Calculated properties

intermetallic NbMo2 (0 0 1) surface (space group I4/mmm), thickness t = 4.8 Å / r²SCAN+SOC / theoretical band gap 0.0 eV